MACE-MPA-0 (machine-learned potential) run on NbCo3 in Pmmn finished: formation energy = -0.10 eV per atom [expt.: NbCo3 (phase not stated): formation enthalpy = -14.1 kcal/mol (298 K)]
r2SCAN+rVV10 run on CsVSSe2 in P-1, triclinic, (100) surface, d_slab = 10.9 Å finished: electron affinity = 3.74 eV
rVV10 run on Mo2Se3Te in C2/m, monoclinic, atomically thin sheet, 2-layer stack finished: electron affinity = 3.89 eV
HSE run on NbW4S8Se2 in Cm, sheet, 2 layers finished: work function = 5.89 eV
r2SCAN+rVV10 run on Pb4At7I in Cm, monoclinic finished: bulk modulus = 15 GPa
PET-OMat-S (machine-learned potential) run on In3P2As in Pmm2, orthorhombic finished: shear modulus (Hill average) = 29.39 GPa, Young's modulus (Hill average) = 74.64 GPa, Poisson's ratio (Hill average) = 0.270, Vickers hardness (empirical estimate) = 4.437 GPa, longitudinal speed of sound in a polycrystal = 4.386 km/s, transverse speed of sound in a polycrystal = 2.462 km/s
r2SCAN+D3(BJ) run on Zr2Ta2Rh in I4/mmm, tetragonal, (101) surface, d_slab = 13.0 Å (remark: doubtful: it includes the strain energy of another functional's geometry) finished: surface energy = 2.72 J/m²
rVV10 run on Fe3GeTe2 in P6_3/mmc, hexagonal finished: volume = 19.9 Å³ per atom
WC run on Ba4BiI5 in Immm, orthorhombic, neutral Ba vacancy defect (6-fold site), 30 atoms per supercell finished: net spin moment of the cell = 2 μB, largest spin moment on one atom = 0.432 μB
HSE run on YTiNbIr2 in I-4m2, tetragonal, (100) surface, d_slab = 8.6 Å (remark: doubtful: it includes the strain energy of another functional's geometry) finished: surface energy = 2.09 J/m²
HISS run on MgAg3ZnGa in P2_1/m, monoclinic, (001) surface, d_slab = 8.9 Å (remark: doubtful: it includes the strain energy of another functional's geometry) finished: surface energy = 0.65 J/m²
HSE run on MgGa in Cmcm, orthorhombic, (110) surface, d_slab = 11.0 Å finished: computed band gap = 0.00 eV
r2SCAN+rVV10 run on YMo6Se8 in R-3, neutral Mo-on-Se antisite (next to 4 Mo), 30-atom cell finished: density of states within about 0.4 eV of the Fermi level = 0.110 states/eV per atom
r²SCAN run on La2Zn3AlGe4 in C222, orthorhombic finished: lattice constant a = 6.403 Å, lattice constant b = 6.450 Å, lattice constant c = 9.800 Å
GW (G₀W₀@r2SCAN) run on RbScCr2O8 in C2/m, monoclinic finished: computed widest gap near the Fermi level = 4.966 eV, computed gap between filled and empty levels = 4.966 eV
r²SCAN run on Co2GaGe in Fm-3m, (110) surface, 4.0 Å film finished: density of states within about 0.2 eV of the Fermi level = 0.555 states/eV per atom, spin polarisation near the Fermi level = -48.97 %
HSE run on Al2B4N5As in Cm, monoclinic, neutral Al vacancy defect (site 2 of 2), 24-atom cell, μi = μi(pure element) (remark: doubtful: it includes the strain energy of another functional's geometry) finished: formation energy = 5.85 eV
HISS run on InGaSe3 in Cc, monoclinic, (010) surface, d_slab = 6.0 Å finished: electron affinity = 4.07 eV
rVV10 run on Hf4TeSe3H4I4 in R3m, rhombohedral finished: bulk modulus = 40 GPa
TM run on RuFeIr3 in C2/m, monoclinic, (100) surface, d_slab = 9.7 Å finished: computed band gap = 0.00 eV
mBEEF run on TiIrGe in P-6m2, Sb substituting for Ge, 1 in 12 finished: density of states within about 0.4 eV of the Fermi level = 0.605 states/eV per atom
r2SCAN+SOC run on Zr6Ru2Li3Zn in I4mm, tetragonal finished: volume = 18.2 Å³ per atom
HSE run on Sc2HfPd3Ge3 in Amm2 (remark: doubtful: it includes the strain energy of another functional's geometry) finished: formation energy = -1.04 eV per atom
HSE run on BaLaZn2Si2 in P-3m1, trigonal, Ga-for-Zn substitution, 1 of 8 replaced (remark: doubtful: it includes the strain energy of another functional's geometry) finished: substitution energy = -0.38 eV